DFT results

Compound & Space group & System & Theory & Result \\
\hline
ThSi2-type YSi2 & I41/amd & +1% biaxial strain in the (110) plane & DFT (r2SCAN) & relative change in the (110) interplanar spacing -0.673 % \\
C$_5$H$_8$Te$_3$ & C2/c & - & TASK & calculated band gap 1.4 eV \\